First-principles data

## aqueous-phase silicon–nitrogen bond hydrolysis assisted by HF in silicon nitride modeled as the Si(NHSiH3)2F-NHSiH3 cluster, 3 additional explicit water molecules, 1 M etchant, associative mechanism
ωB97M-V/SMD//B3LYP-D4 results
remark: this method missed its lab check
ΔE_el of the Si–N bond-breaking transition state TS3 vs. separated reactants: -36.6 kJ/mol
electronic energy of the post-reactive complex measured from the reactants at infinite separation: -77.7 kJ/mol

## aqueous HF + HCl etch step that breaks the Si-O bond of the SiO2 model cluster Si(OSiH3)2(OH)-OSiH3, associative route in 1 M pre-associated etchant with 3 extra explicit solvent waters
ωB97M-V/SMD//B3LYP-D4 results
remark: this method missed its lab check; a structure keeps a stray imaginary mode
electronic energy change from the separated reactants to transition state 3 (hydrogen transfer): -25.7 kJ/mol

## cleavage of the Si–O bond by aqueous HF2⁻ in the Si(OSiH3)F2-OSiH3 cluster model of SiO2, 3 additional explicit water molecules, 1 M etchant, associative mechanism
ωB97M-V/SMD//B3LYP-D4 results
remark: this method missed its lab check
ΔE_el of the Si–O bond-breaking transition state TS3 vs. separated reactants: -77.3 kJ/mol
electronic energy of the post-reactive complex measured from the reactants at infinite separation: -98.6 kJ/mol

## wet-etch step in which HF(aq) and H3O⁺(aq) together cleave the B-O bond of BF2-OSi(OH)3 (model cluster for borosilicate glass), associative route in 1 M pre-associated etchant with 3 extra explicit solvent waters
ωB97M-V/SMD//B3LYP-D4 results
remark: this method missed its lab check; no saddle was found, so a constrained structure stands in for it
ΔE_el of the B–O bond-breaking transition state TS3 vs. separated reactants: -27.1 kJ/mol